Calculated properties

## In2GaAlO6 (space group P-6m2), neutral O vacancy (next to 1 Al), 30-atom cell, from the pure elements
DFT-PBE results
remark: doubtful: it includes the strain energy of another functional's geometry
formation energy E_f: 4.33 eV

## monoclinic ordered In0.2Ga0.8Sb (space group Cm, No. 8), neutral antimony-site vacancy (site 1 of 5), 30-atom supercell, referenced to the pure elements
DFT-PBEsol results
remark: doubtful
formation energy E_f: 2.61 eV

## MgTa2O6 (space group Pmn21), neutral Mg interstitial, 36-atom cell, from the pure elements
SevenNet-0 (machine-learned potential) results
formation energy E_f: -1.01 eV

## monoclinic ordered Ga0.75Al0.25N (space group Cm, No. 8), neutral aluminum-site vacancy (site 1 of 2), 32-atom supercell, referenced to the pure elements
DFT-PBE results
formation energy E_f: 8.72 eV

## hexagonal TaSnS2 (space group P6_3/mmc, No. 194), neutral tin-site vacancy, 32-atom supercell, referenced to the pure elements
DFT-PBEsol results
formation energy E_f: 0.96 eV

## C49 hafnium disilicide, neutral silicon-site vacancy (next to 6 Hf and 2 Si), Si-rich case, periodic cell with 30 atoms
PET-OMat-S (machine-learned potential) results
formation energy E_f: 0.85 eV

## tetragonal strontium titanium trioxide, neutral strontium-site vacancy, 30-atom supercell, referenced to the pure elements
PET-OMat-S+D3(BJ) (machine-learned potential) results
formation energy E_f: 9.05 eV

## monoclinic ordered AlP0.5As0.5 (space group Cm, No. 8), neutral arsenic-site vacancy, -3.6% biaxial strain in the (11-20) plane (cubic {110}), 36-atom supercell, referenced to the pure elements
MACE-MPA-0 (machine-learned potential) results
formation energy E_f: 2.49 eV

## InGa2Al3N6 (space group P1), neutral N vacancy (site 1 of 6), 24-atom cell, from the pure elements
DFT-r2SCAN results
formation energy E_f: 4.40 eV

## triclinic Hf2TiVO8 (space group P1, No. 1), neutral hafnium-site vacancy (site 1 of 2), 36-atom supercell, referenced to the pure elements
r²SCAN+D3(BJ) results
remark: doubtful: it includes the strain energy of another functional's geometry
formation energy E_f: 10.13 eV

## α-quartz GeO2 (space group P3121), neutral O vacancy, 27-atom cell, Ge-rich
DFT-PBE results
remark: doubtful: it includes the strain energy of another functional's geometry
formation energy E_f: 0.45 eV

## orthorhombic NbW2Si6 (space group C222, No. 21), neutral tungsten-on-niobium antisite, 36-atom supercell, referenced to the pure elements
PET-OMAD-S (machine-learned potential) results
formation energy E_f: 0.78 eV

## tetragonal YPt2Si2 (space group P4/nmm, No. 129), neutral platinum-site vacancy (5-fold site), 30-atom supercell, referenced to the pure elements
DFT-PBEsol results
formation energy E_f: 3.14 eV

## trigonal TiSnSe4 (space group P-3m1, No. 164), neutral tin-site vacancy, 24-atom supercell, referenced to the pure elements
PBE+D3(BJ) results
formation energy E_f: 3.98 eV

## Si6CGe5 (space group Pmm2), neutral C vacancy, 48-atom cell, from the pure elements
DFT (LDA) results
formation energy E_f: 0.42 eV

## tetragonal ordered In0.5Al0.5Sb (space group I-42d, No. 122), neutral aluminum-on-antimony antisite, 32-atom supercell, referenced to the pure elements
DFT-r2SCAN results
remark: doubtful: it includes the strain energy of another functional's geometry
formation energy E_f: 2.05 eV

## bilayer iridate Sr3Ir2O7 (space group Ccce, No. 68), neutral iridium-site vacancy, 48-atom supercell, referenced to the pure elements
DFT-r2SCAN results
formation energy E_f: 1.92 eV

## alpha-gallium sesquioxide, neutral lithium at an interstitial site, O-rich case, periodic cell with 40 atoms
WC results
remark: doubtful: it includes the strain energy of another functional's geometry
formation energy E_f: 0.67 eV

## hexagonal GaPb3 (space group P6_3/mmc, No. 194), neutral gallium-site vacancy, Ga-rich case, periodic cell with 24 atoms
LAK results
remark: doubtful: it includes the strain energy of another functional's geometry
formation energy E_f: -0.44 eV

## cubic Ti3Sb, neutral hydrogen at an interstitial site, Ti-rich case, periodic cell with 32 atoms
PET-OMat-S (machine-learned potential) results
formation energy E_f: -0.70 eV

## MnP-type platinum monosilicide, neutral silicon-on-platinum antisite, Pt-rich case, periodic cell with 32 atoms
DFT-PBEsol results
formation energy E_f: 4.49 eV

## PbFCl-type bismuth(III) oxybromide, neutral bismuth-site vacancy, 24-atom supercell, referenced to the pure elements
PET-OMat-S+D3(BJ) (machine-learned potential) results
formation energy E_f: 6.76 eV

## trigonal platinum dibismuthide (space group P31m, No. 157), neutral bismuth-site vacancy (site 2 of 3), Pt-rich case, periodic cell with 27 atoms
DFT-r2SCAN results
formation energy E_f: 1.14 eV

## tetragonal KIr4O8 (space group I4/m, No. 87), neutral iridium-site vacancy, 26-atom supercell, referenced to the pure elements
MACE-MPA-0 (machine-learned potential) results
formation energy E_f: 1.16 eV